First-principles data

According to DFT (r2SCAN), MnPd4 in P-1 has a longest Pd–neighbour distance in the first coordination sphere of 2.779 Å.

At the DFT (PBEsol) level, Ti5Co3 in P4/mmm (under 3 GPa pressure) shows a volume per atom of 13 Å3/atom.

At the HSE12s level, NiRe2O8 in P-3 (↑↑↓) shows a magnetic moment per atom of 0.1 μB/atom.

According to GAM, ordered Hg0.75Zn0.25Te in R3m has a volume per atom of 37 Å3/atom.

At the DFT (PBEsol) level, HfIrSi5 in P4/mmm shows a lowest optical phonon frequency at Γ (imaginary shown as negative) of -151.4 cm^-1.

According to HISS, Be2Zn5S7 in R3m has a calculated direct gap Eg,dir of 4.349 eV and a mh* (harmonic average over directions) of 0.547 m_0.

At the MS1 level, Mo3Cr2C2N3 in I4mm (remark: doubtful) shows a D(E) averaged from about 0.2 eV below to about 0.2 eV above EF of 0.388 states/eV per atom, a degree of spin polarisation around EF of -7.75 % and a maximum atom-resolved spin moment of 2.688 μ_B.

At the DFT (r2SCAN) level, Sr2TiBiS6 in R-3 shows a D(E) averaged from about 0.2 eV below to about 0.2 eV above EF of 0.532 states/eV per atom.

At the DFT (PBEsol) level, Bi8Te3 in R-3m (under 6 GPa pressure) shows a volume per atom of 31 Å3/atom.

At the DFT (PBEsol) level, La2GaAl2Sb in P-6m2 shows a volume per atom of 25 Å3/atom.

According to rev-vdW-DF2, a free-standing 2D crystal of GeSeTe has a calculated band gap Eg of 0.0 eV.

At the r2SCANh level, Zn2Sc2S2Se3 in P-3m1 (lattice fixed to that of Zn2Al2S2Se3) shows a calculated direct gap Eg,dir of 1.434 eV.

At the DFT (PBEsol) level, Rb2CaMgSb2 in P-4m2 (on the lattice of Rb2CaMgBi2) shows a single-crystal elastic constant C33 of 22.44 GPa, a single-crystal elastic constant C44 of 8.27 GPa, a VRH Poisson's ratio of 0.222, a longitudinal sound speed in the polycrystalline material of 2.965 km/s, an aggregate shear-wave velocity VS of 1.772 km/s and a Debye temperature from elastic constants of 173.5 K.

According to DFT (r2SCAN), ZrCo5 in P6/mmm (remark: without LO-TO splitting) has a highest-frequency Γ mode without LO–TO splitting of 326 cm^-1.

According to GLLB-SC, Sn2Ge2SeTe3 in Pm (+1.6% strain applied along the [010] axis) has a calculated band gap Eg of 0.7 eV.

According to hybrid DFT (HSE06), Y4PtGa3 in Imm2 (under 1 GPa pressure) has a D(E) averaged from about 0.2 eV below to about 0.2 eV above EF of 0.448 states/eV per atom.

According to DFT (PBEsol), Cu3SbTe4 in Fmm2 (I-4-type ordering) has a lattice parameter along the a axis of 8.514 Å, a b lattice parameter of 8.535 Å, a c-axis length of 11.99 Å, a density of 6.273 g cm⁻³ and a ⟨dNN⟩ of 2.573 Å.

According to DFT (r2SCAN), FeNbO3 in R-3c has a volume per atom of 11 Å3/atom.

According to DFT (r2SCAN), In3Al2B3P8 in P222 (biaxially strained by +1% in the (010) plane) has a lattice parameter along the a axis of 5.270 Å, a b lattice parameter of 5.211 Å, a c-axis length of 10.91 Å, a density of 3.760 g cm⁻³, a ⟨dNN⟩ of 2.185 Å and a smallest first-neighbour distance of phosphorus of 2.017 Å.

According to MACE-MPA-0 (machine-learned potential), Ti2Ru in P-3m1 has a Voigt–Reuss–Hill shear modulus of 56.45 GPa, a Young's modulus E in the Hill approximation of 152.7 GPa, a single-crystal elastic constant C11 of 246.0 GPa, a single-crystal elastic constant C12 of 134.6 GPa, a single-crystal elastic constant C13 of 147.5 GPa and a single-crystal elastic constant C33 of 207.6 GPa.

According to DFT (r2SCAN), Pb3GeS4 in Pmn2_1 has a volume per atom of 26 Å3/atom.

At the TM level, hexagonal epsilon-NbN shows a D(E) averaged from about 0.2 eV below to about 0.2 eV above EF of 0.534 states/eV per atom.

According to HISS, CeAs5 in P21/m (at 3 GPa) (remark: doubtful) has a degree of spin polarisation around EF of 4.59 %.

At the DFT (r2SCAN) level, PtCo3Si8 in Cmmm shows a density of 6.230 g cm⁻³, a ⟨dNN⟩ of 2.304 Å, a lattice parameter along the a axis of 7.619 Å, a b lattice parameter of 11.00 Å, a c-axis length of 3.795 Å and a mean Pt-site bond distance (CN = 8) of 2.461 Å.